Simulation summary

Q: What does r²SCAN-D4//ωB97X-D3(BJ) give for gas-phase ZrCl4 fragmenting into ZrCl3 and atomic chlorine (remark: not checked against measurements)?
A: The bond dissociation energy at 0 K is 4.94 eV.

Q: What does B2GP-PLYP-D3(BJ)//ωB97X-D3(BJ) give for gas-phase CH2FCHF2 fragmenting into CHF2CHF and atomic hydrogen (parent molecule: 1,1,2-trifluoroethane) (remark: not checked against measurements)?
A: The bond dissociation energy at 0 K is 4.20 eV.

Q: What does ωB97M-V//ωB97X-D3(BJ) give for the gas-phase dissociation RhCp(C2Me2) → RhCp + MeC≡CMe (C2Me2: 2-butyne) (remark: not checked against measurements)?
A: The bond dissociation energy at 0 K is 2.29 eV.

Q: What does B2GP-PLYP-D3(BJ)//ωB97X-D3(BJ) give for the gas-phase dissociation PH2(vinyl) → PH(vinyl) + H (remark: not checked against measurements)?
A: The bond dissociation energy at 0 K is 3.16 eV.

Q: What does B2GP-PLYP-D3(BJ)//ωB97X-D3(BJ) give for the gas-phase dissociation CFBrI → CBrI + F (remark: not checked against measurements)?
A: The bond dissociation energy at 0 K is 4.27 eV.

Q: What does r²SCAN-D4//ωB97X-D3(BJ) give for the gas-phase dissociation CoF4 → CoF3 + F (remark: not checked against measurements)?
A: The bond dissociation energy at 0 K is 2.54 eV.

Task: estimate the CCSD(T)//ωB97X-D3(BJ) result for gas-phase SnH2(SiH3) fragmenting into SnH(SiH3) and atomic hydrogen (remark: not checked against measurements).
Answer: bond dissociation energy at 0 K 2.13 eV

Task: estimate the B2GP-PLYP-D3(BJ)//ωB97X-D3(BJ) result for gas-phase SnCl(NH2)3 fragmenting into Sn(NH2)3 and atomic chlorine (remark: not checked against measurements).
Answer: bond dissociation energy at 0 K 3.87 eV

Task: estimate the B2GP-PLYP-D3(BJ)//ωB97X-D3(BJ) result for the gas-phase dissociation InBr3(thf) → InBr2(thf) + Br (thf: tetrahydrofuran) (remark: not checked against measurements).
Answer: bond dissociation energy at 0 K 3.45 eV

Task: estimate the PBE0-D3(BJ)//ωB97X-D3(BJ) result for gas-phase LuCl3 fragmenting into LuCl2 and atomic chlorine (remark: not checked against measurements).
Answer: bond dissociation energy at 0 K 5.10 eV

Q: What does B2GP-PLYP-D3(BJ)//ωB97X-D3(BJ) give for the dissociation of gaseous Mg(SiH3)2 into Mg(SiH3) and SiH3 (remark: not checked against measurements)?
A: The bond dissociation energy at 0 K is 2.44 eV.

Q: What does PBE0-D3(BJ)//ωB97X-D3(BJ) give for the gas-phase dissociation GaMe2(hfac) → GaMe(hfac) + CH3 (hfac: hexafluoroacetylacetonato) (remark: not checked against measurements)?
A: The bond dissociation energy at 0 K is 2.86 eV.

Q: What does ωB97M-V//ωB97X-D3(BJ) give for the gas-phase dissociation Rh(allyl)(CO)3 → Rh(CO)3 + allyl (remark: not checked against measurements)?
A: The bond dissociation energy at 0 K is 2.30 eV.

Task: estimate the PBE0-D3(BJ)//ωB97X-D3(BJ) result for the dissociation of gaseous Co(C2H4)2 into Co(C2H4) and C2H4 (remark: not checked against measurements; a ground state's spin is unsure).
Answer: bond dissociation energy at 0 K 1.77 eV

Q: What does ωB97M-V//ωB97X-D3(BJ) give for the gas-phase dissociation AlMe2Cl → AlMe2 + Cl (remark: not checked against measurements)?
A: The bond dissociation energy at 0 K is 5.37 eV.

Task: estimate the B2GP-PLYP-D3(BJ)//ωB97X-D3(BJ) result for the gas-phase dissociation SiMe2(CF3) → SiMe2 + CF3 (remark: not checked against measurements).
Answer: bond dissociation energy at 0 K 2.70 eV

Q: What does PBE0-D3(BJ)//ωB97X-D3(BJ) give for gas-phase CCl2Br fragmenting into CClBr and atomic chlorine (remark: not checked against measurements)?
A: The bond dissociation energy at 0 K is 3.14 eV.

Task: estimate the ωB97M-V//ωB97X-D3(BJ) result for the dissociation of gaseous CH2(SiCl3)2 into SiCl3CH2 and SiCl3 (parent molecule: bis(trichlorosilyl)methane) (remark: not checked against measurements).
Answer: bond dissociation energy at 0 K 4.03 eV

Q: What does r²SCAN-D4//ωB97X-D3(BJ) give for the gas-phase dissociation SeS2 → SeS + S (remark: not checked against measurements)?
A: The bond dissociation energy at 0 K is 2.52 eV.

Task: estimate the ωB97M-V//ωB97X-D3(BJ) result for the gas-phase dissociation tBu-dad → (CH3)3CNCHCHNC(CH2)(CH3)2 + H (parent molecule: 1,4-di-tert-butyl-1,4-diazabutadiene) (remark: not checked against measurements).
Answer: bond dissociation energy at 0 K 4.34 eV

Q: What does PBE0-D3(BJ)//ωB97X-D3(BJ) give for the gas-phase dissociation SiHFCl2 → SiFCl2 + H (remark: not checked against measurements)?
A: The bond dissociation energy at 0 K is 3.80 eV.

Task: estimate the r²SCAN-D4//ωB97X-D3(BJ) result for the gas-phase dissociation SiMe3(NC4H8) → SiMe3 + NC4H8 (ligand: pyrrolidino) (remark: not checked against measurements).
Answer: bond dissociation energy at 0 K 3.67 eV

Q: What does r²SCAN-D4//ωB97X-D3(BJ) give for the gas-phase dissociation SiH2I2 → SiHI2 + H (remark: not checked against measurements)?
A: The bond dissociation energy at 0 K is 3.47 eV.

Task: estimate the PBE0-D3(BJ)//ωB97X-D3(BJ) result for the gas-phase dissociation GeCl3(dmp) → GeCl2(dmp) + Cl (dmp: 3-dimethylaminopropyl) (remark: not checked against measurements).
Answer: bond dissociation energy at 0 K 3.68 eV

Task: estimate the r²SCAN-D4//ωB97X-D3(BJ) result for gas-phase SO2H2 fragmenting into S(O)H2 and atomic oxygen (remark: not checked against measurements).
Answer: bond dissociation energy at 0 K 4.49 eV

Q: What does B2GP-PLYP-D3(BJ)//ωB97X-D3(BJ) give for the gas-phase dissociation ReMe3 → ReMe2 + CH3 (remark: not checked against measurements)?
A: The bond dissociation energy at 0 K is 2.62 eV.

Q: What does r²SCAN-D4//ωB97X-D3(BJ) give for gas-phase Al(CF3)Cl fragmenting into Al(CF3) and atomic chlorine (remark: not checked against measurements)?
A: The bond dissociation energy at 0 K is 3.77 eV.

Q: What does CCSD(T)//ωB97X-D3(BJ) give for the gas-phase dissociation Ir(allyl)2 → Ir(allyl) + allyl (remark: not checked against measurements)?
A: The bond dissociation energy at 0 K is 3.55 eV.

Task: estimate the PBE0-D3(BJ)//ωB97X-D3(BJ) result for gas-phase SiOClBr fragmenting into SiOCl and atomic bromine (remark: not checked against measurements).
Answer: bond dissociation energy at 0 K 3.57 eV

Q: What does PBE0-D3(BJ)//ωB97X-D3(BJ) give for gas-phase PH2I fragmenting into PH2 and atomic iodine (remark: not checked against measurements)?
A: The bond dissociation energy at 0 K is 2.17 eV.

Task: estimate the ωB97M-V//ωB97X-D3(BJ) result for gas-phase SOCl fragmenting into SO and atomic chlorine (remark: not checked against measurements).
Answer: bond dissociation energy at 0 K 2.38 eV

Q: What does ωB97M-V//ωB97X-D3(BJ) give for the gas-phase dissociation ReO2Br → ReO2 + Br (remark: not checked against measurements)?
A: The bond dissociation energy at 0 K is 4.07 eV.